Formula & System & Theory & Remark & Thermodynamic charge-state transition energy (+1/-1) from the valence band top of GaN [eV] \\
\hline
C on Ga's site near the interface of Si3N4 on the polar faces of GaN & 0.5 Å into the GaN from interface 1, the Ga face, (0001), of GaN against Si3N4 & TASK & one site in one model; includes a wider rearrangement of the stack; the same calculation in HSE06 missed its lab check & 2.34 \\